According to DFT-LDA, C7H8N4Te in P21 (remark: doubtful: it includes the strain energy of another functional's geometry) has a formation energy of -0.08 eV/atom.

According to BEEF-vdW, PdTi in Pm-3m (at 16 GPa) has a density of states within about 0.2 eV of the Fermi level of 1.546 states/eV per atom, a mean Fermi velocity of 3.647 10⁵ m/s, an elastic constant C11 of 173.1 GPa, an elastic constant C12 of 234.1 GPa and an elastic constant C44 of 65.11 GPa.

According to GGA-PBEsol, FeNbF₆ in #225 (at 6 GPa) has a density of states within about 0.2 eV of the Fermi level of 0.533 states/eV per atom, a spin polarisation near the Fermi level of -100 % and a largest spin moment on one atom of 3.494 μB.

At the MACE-MPA-0 (machine-learned potential) level, InPt₅Pd₂ in #139 (remark: without LO-TO splitting) shows a highest zone-center phonon of 183 cm-1.

According to DFT-LDA, Ti3MoRu3Co in P4mm has a calculated band gap of 0.00 eV.

According to GGA-PBEsol, Nb₂V₂C₃ in #12 has an elastic Debye temperature of 684.6 K.

According to r²SCAN, LiAuH₂S₂ in #6 has a hole mass (harmonic mean over directions) of 0.458 m_e.

At the r2SCAN+rVV10 level, Nb3Co in P4/mmm (on the lattice of Nb3Ru) shows a magnetic moment of 0.31 μB/atom.

According to r2SCAN+rVV10, LaFeC₂ in #9 has a density of states within about 0.2 eV of the Fermi level of 0.395 states/eV per atom, a spin polarisation near the Fermi level of -30.10 % and a largest spin moment on one atom of 1.655 μB.

At the r²SCAN level, Cd₄SSeTe₂ in #12 shows a mean distance from the Cd site to its 6 nearest neighbours of 2.924 Å.

At the GGA-PBEsol level, Ag₃TlZrS₄ in #215 (+1% (001) biaxial strain) shows a volume of 26.3 Å³/atom.

According to DD-RSH-CAM, C₁₀H₁₀Cl₂HgN₆O₂ in #2 (at 1.5 GPa) has a calculated band gap of 5.33 eV.

According to HSE, CdSiN₂ in #122 (+1.2% (001) biaxial strain) has a lattice constant a of 4.852 Å, a lattice constant c of 8.042 Å, a density of 5.911 g/cm³, a mean distance to the nearest neighbour of 1.885 Å, a shortest distance from Cd to its first shell of neighbours of 2.294 Å and a longest distance from Cd to its first shell of neighbours of 2.294 Å.

At the GGA-PBEsol level, TaRu₈ in #139 shows a density of 13.18 g/cm³, a mean distance to the nearest neighbour of 2.632 Å, a lattice constant a of 8.107 Å, a lattice constant c of 3.793 Å and a mean distance from the Ru site to its 12 nearest neighbours of 2.691 Å.

According to r2SCAN+rVV10, CdCr₂VO₆ in #146 (R3 site ordering, fraction of unlike pairs = 100%) has a spin polarisation near the Fermi level of 100 % and a largest spin moment on one atom of 2.602 μB.

At the r²SCAN level, Cs₃NaPd₂H₄ in #38 (remark: without LO-TO splitting) shows a highest zone-center phonon of 1714 cm-1.

At the HSE level, pyrochlore Lu2Zr2O7 in Fd-3m shows a calculated smallest direct gap of 3.969 eV.

According to rev-vdW-DF2, PdAu₂F₅ in #12 (uniaxially strained by +2% along [100], zero transverse strain) has an energy relative to the unstrained cell of 2.736 meV/atom and a uniaxial stress, positive in tension of 2.826 GPa.

According to r²SCAN, MgCd₃Te₄ in #221 has a density of states within about 0.2 eV of the Fermi level of 0.408 states/eV per atom.

According to DFT-LDA, SrLiAs in #194 has a shear modulus (Hill average) of 38.23 GPa, a Young's modulus (Hill average) of 90.27 GPa, an elastic constant C11 of 108.2 GPa, an elastic constant C12 of 20.34 GPa and an elastic constant C13 of 26.23 GPa.

At the r²SCAN level, TiNb₄Mo in #216 shows a density of 7.859 g/cm³, a mean distance to the nearest neighbour of 2.834 Å, a lattice constant a of 7.581 Å and a mean distance from the Nb site to its 6 nearest neighbours of 2.680 Å.

According to PBEsol+D3(BJ), Cu₄Al in #198 (remark: doubtful) has a density of states within about 0.4 eV of the Fermi level of 0.308 states/eV per atom.

According to PET-OMat-S (machine-learned potential), CuGeF₆ in #148 has a volume of 12.4 Å³/atom.

At the HSE level, In₂AlB₂N₅ in #160 shows a calculated band gap of 1.77 eV.